Calculated properties

At the PBEsol level, InBPAs [R3m] shows a cell volume per atom of 19.2 Å^3/atom.

According to PBEsol, Ba2LaAg5Se6 (barium lanthanum silver selenide) [C2/m, no. 12] has a cell volume per atom of 25.3 Å^3/atom.